Computed values

According to r²SCAN+rVV10 with HSE06 band edges, P213 PtAl(110) on F-43m YPtSb(110) (remark: this method failed a lab check: a barrier's change between two metals on one substrate) has an Ec − EF at the interface of 0.80 eV and an EF − Ev at the interface of -0.16 eV.

At the r²SCAN+rVV10 with HSE06 band edges level, a CsCl-type TbMg(111) contact to monoclinic ZnV₂O₆(201) (remark: this method failed a lab check: a barrier's change between two metals on one substrate; 4f levels left out) shows an Ec − EF at the interface of 0.35 eV and an EF − Ev at the interface of 3.24 eV.

According to r²SCAN+rVV10 with HSE06 band edges, a MgCu2-type ZrW₂(100) contact to cubic MnSe(100) (remark: this method failed a lab check: a barrier's change between two metals on one substrate) has an Ec − EF at the interface of 1.13 eV and an EF − Ev at the interface of 1.06 eV.

According to r²SCAN with hybrid band edges, amorphous Y₀.₇Sr₀.₃O₁.₃₅ on 4H-SiC (remark: a learned potential made the glass; this method failed a lab check: barrier for electrons) has a ΔEc (Y₀.₇Sr₀.₃O₁.₃₅ relative to 4H-SiC) of -0.023 eV.